{"compound": "W4SSe7", "space_group": "P3m1", "system": "neutral W vacancy (site 1 of 4), 36-atom cell, from the pure elements", "method": "PET-OMat-S (machine-learned potential)", "remark": "doubtful: it includes the strain energy of another functional's geometry", "E_f [eV]": 3.94}
{"compound": "La2BiAlO6", "space_group": "R-3", "method": "B3LYP", "calculated energy gap [eV]": 3.46}
{"compound": "ordered PbZr0.5Ti0.5O3", "space_group": "Fm-3m, No. 225", "method": "PBEsol", "reciprocal of the direction-averaged inverse hole effective mass [m_e]": 0.437, "shear modulus (VRH average) [GPa]": 23.29, "VRH-averaged elastic modulus E [GPa]": 66.99, "single-crystal elastic constant C11 [GPa]": 322.4, "single-crystal elastic constant C12 [GPa]": 108.9, "single-crystal elastic constant C44 [GPa]": 1.73, "experiment": "PbZr0.5Ti0.5O3 (alloy): shear modulus 30 GPa (ceramic, sample possibly porous)"}
{"compound": "aluminum antimonide", "system": "(110) face, d_slab = 6.6 Å", "method": "PBE", "IP [eV]": 4.90, "experiment": "ionisation energy 5.15 eV (single crystal, (110) face, photoelectric threshold)"}
{"compound": "HfPtS2Se2", "space_group": "Pm, No. 6", "system": "two-dimensional crystal, 2L", "method": "optB88-vdW", "remark": "doubtful", "electron affinity χ [eV]": 5.74}
{"compound": "ordered Hf0.5Ti0.5SiO4", "space_group": "Immm, No. 71", "method": "MACE-MPA-0+D3(BJ) (machine-learned potential)", "mixing energy relative to TiSiO4 and HfSiO4 in the Cmmm structure [meV/atom]": 7.881}
{"compound": "Sb4AsTe4Br", "system": "neutral antimony monovacancy (site 4 of 4) in a sheet, 20-atom simulation cell, with respect to the elemental phases", "method": "r2SCAN", "remark": "doubtful: it includes the strain energy of another functional's geometry", "E_f [eV]": 1.10}
{"compound": "CoFe", "space_group": "Cmmm, No. 65", "system": "(100) face, d_slab = 9.7 Å", "method": "PET-OMat-S (machine-learned potential)", "γ_surf [J m⁻²]": 2.67}
{"compound": "SnSeS", "space_group": "Imma, No. 74", "system": "(110) face, d_slab = 8.0 Å", "method": "PBEsol", "γ_surf [J m⁻²]": 0.33}
{"compound": "ScCu2AlO4", "space_group": "P2/m, No. 10", "method": "optB88-vdW", "calculated width of the largest electronic gap close to EF [eV]": 2.036, "calculated energy of the lowest unoccupied state relative to the highest occupied state [eV]": 2.036}
{"compound": "InSbTe3", "space_group": "R3m, No. 160", "system": "two-dimensional crystal, thickness 1 layer", "method": "LDA", "formation energy from the elements [eV atom⁻¹]": -0.14}
{"compound": "akimotoite (magnesium metasilicate)", "system": "(10-11) face, d_slab = 15.6 Å", "method": "HSE06@PBE", "IP [eV]": 6.89}